formula & space group & experiment & functional & remark & result \\
\hline
orthorhombic NdGaO3 & Pnma & - & HSEsol & - & maximum Gamma-point phonon wavenumber with the LO-TO correction 721 1/cm \\
Aurivillius-phase SrBi2Nb2O9 & Cmc21 & - & HSEsol & - & maximum Gamma-point phonon wavenumber with the LO-TO correction 922 1/cm \\
trigonal Ca(OH)2 & P-3m1 & - & r2SCAN+rVV10 & - & maximum Gamma-point phonon wavenumber with the LO-TO correction 3774 1/cm \\
KLuW2O8 & C2/c & - & revPBE & - & maximum Gamma-point phonon wavenumber with the LO-TO correction 902 1/cm \\
β-Ag2MoO4 & - & - & hybrid DFT (HSE06) & - & maximum Gamma-point phonon wavenumber with the LO-TO correction 915 1/cm \\
rocksalt EuS & - & zone-centre LO phonon = 33 meV (approximate value) & vdW-DF-cx & the same as without the splitting, since it is a metal in vdW-DF-cx & maximum Gamma-point phonon wavenumber with the LO-TO correction 221 1/cm \\
monoclinic Ba2CuTeO6 & C2/m & - & r2SCAN+D3 & with HSE06's ε∞ & maximum Gamma-point phonon wavenumber with the LO-TO correction 732 1/cm \\
Ti2InC & P63/mmc & - & DFT-PBE & the same as without the splitting, since it is a metal in PBE & maximum Gamma-point phonon wavenumber with the LO-TO correction 624 1/cm \\
hausmannite (Mn3O4) & - & - & r2SCAN+U, harmonic & with Born charges and ε∞ in PBEsol+U & maximum Gamma-point phonon wavenumber with the LO-TO correction 675 1/cm \\
alpha-CsCl & Pm-3m & zone-centre LO phonon = 165 cm⁻¹ (CsCl type, infrared reflectivity oscillator fit) & DFT (LDA) & - & maximum Gamma-point phonon wavenumber with the LO-TO correction 169 1/cm; LO phonon frequency at Γ 169 1/cm \\
zincblende CuI & - & zone-centre LO phonon = 147 cm⁻¹ (zinc blende, 190 K, Raman) & RPBE & - & maximum Gamma-point phonon wavenumber with the LO-TO correction 124 1/cm; LO phonon frequency at Γ 124 1/cm \\
B1 NaBr & - & zone-centre LO phonon = 207 cm⁻¹ & DFT (r2SCAN) & - & maximum Gamma-point phonon wavenumber with the LO-TO correction 207 1/cm; LO phonon frequency at Γ 207 1/cm \\
ZnCo2O4 & Fd-3m & - & r2SCAN+D4 & - & maximum Gamma-point phonon wavenumber with the LO-TO correction 730 1/cm \\
Ta4AlC3 MAX phase & - & - & optB88-vdW & the same as without the splitting, since it is a metal in optB88-vdW & maximum Gamma-point phonon wavenumber with the LO-TO correction 702 1/cm \\
hexagonal close-packed Mg & - & - & vdW-DF-cx & the same as without the splitting, since it has no polar mode & maximum Gamma-point phonon wavenumber with the LO-TO correction 245 1/cm \\
B1 RbF & - & zone-centre LO phonon = 286 cm⁻¹ (infrared reflectivity oscillator fit) & DFT-PBE & - & maximum Gamma-point phonon wavenumber with the LO-TO correction 252 1/cm; LO phonon frequency at Γ 252 1/cm \\
monoclinic LiV3O8 & P21/m & - & hybrid DFT (HSE06) & - & maximum Gamma-point phonon wavenumber with the LO-TO correction 1117 1/cm \\
delafossite CuFeO2 & R-3m & - & rev-vdW-DF2 & the same as without the splitting, since it is a metal in rev-vdW-DF2 & maximum Gamma-point phonon wavenumber with the LO-TO correction 668 1/cm \\
B1 PbSe & - & zone-centre LO phonon = 133 cm⁻¹ (NaCl type, 300 K) & r2SCAN+D3 & - & maximum Gamma-point phonon wavenumber with the LO-TO correction 147 1/cm; LO phonon frequency at Γ 147 1/cm \\
layered LiCoO2 & R-3m & - & B3LYP & - & maximum Gamma-point phonon wavenumber with the LO-TO correction 709 1/cm \\
TiS3 & P21/m & - & PBE0 & - & maximum Gamma-point phonon wavenumber with the LO-TO correction 596 1/cm \\
cubic Cs2SnI6 & Fm-3m & - & r2SCAN+D4 & - & maximum Gamma-point phonon wavenumber with the LO-TO correction 175 1/cm \\
tetragonal Na3SbS4 & P-421c & - & BLYP & - & maximum Gamma-point phonon wavenumber with the LO-TO correction 361 1/cm \\
T′-Nd2CuO4 & I4/mmm & - & hybrid DFT (HSE06) & - & maximum Gamma-point phonon wavenumber with the LO-TO correction 614 1/cm \\
magnetite (Fe3O4) & Fd-3m & - & DFT (r2SCAN) & the same as without the splitting, since it is a metal in r²SCAN & maximum Gamma-point phonon wavenumber with the LO-TO correction 661 1/cm \\
K3YF6 & P21/c & - & DFT-PBEsol & - & maximum Gamma-point phonon wavenumber with the LO-TO correction 463 1/cm \\
CdTe & - & zone-centre LO phonon = 21.3 meV & HSEsol & - & maximum Gamma-point phonon wavenumber with the LO-TO correction 169 1/cm; LO phonon frequency at Γ 169 1/cm \\
β-K2CrO4 & - & - & BLYP & it relaxed far from the starting structure & maximum Gamma-point phonon wavenumber with the LO-TO correction 933 1/cm \\
rocksalt RbBr & Fm-3m & zone-centre LO phonon = 127 cm⁻¹ (infrared reflectivity oscillator fit) & revPBE+D3 & - & maximum Gamma-point phonon wavenumber with the LO-TO correction 122 1/cm; LO phonon frequency at Γ 122 1/cm \\
trigonal BiTeI & P3m1 & - & HSEsol & - & maximum Gamma-point phonon wavenumber with the LO-TO correction 159 1/cm \\
cubic SiP2O7 & Pa-3 & - & PBE+D3 & - & maximum Gamma-point phonon wavenumber with the LO-TO correction 1319 1/cm \\
tetragonal AgGaS2 & - & - & DFT (LDA) & - & maximum Gamma-point phonon wavenumber with the LO-TO correction 390 1/cm \\